First-principles data

crystal, symmetry, case, functional, remark, result
monoclinic HfO2, P21/c, "Sr on Hf's site next to a vacancy of O, charge 0, on the O site with 3 Hf at 2.04 to 2.14 Å", DFT-r2SCAN, "such values missed their lab check, which had only other elements; the frozen core may make Hf's shifts 10 to 20% too large", initial-state Hf 4f core-level shift ΔE_B with respect to the perfect crystal for the atom at 2.8 Å from the defect centre -0.07 eV; initial-state Hf 4f core-level shift ΔE_B with respect to the perfect crystal for the atom at 3.0 Å from the defect centre 0.28 eV; initial-state Hf 4f core-level shift ΔE_B with respect to the perfect crystal for the atom at 3.8 Å from the defect centre -0.18 eV
hafnium zirconium oxide HfZrO4, No. 7, "(C_O–Y_Zr) defect complex, ferroelectric orthorhombic phase with alternating (001) planes of Hf and Zr, q = +1, at the O site neighboring 2 Zr at 2.04–2.16 Å and 1 Hf at 2.13 Å", DFT-r2SCAN, "such values missed their lab check, which had only other elements; the frozen core may make Hf's shifts 10 to 20% too large", initial-state Hf 4f core-level shift ΔE_B with respect to the perfect crystal for the atom at 2.7 Å from the defect centre -0.43 eV; initial-state Hf 4f core-level shift ΔE_B with respect to the perfect crystal for the atom at 2.9 Å from the defect centre -0.17 eV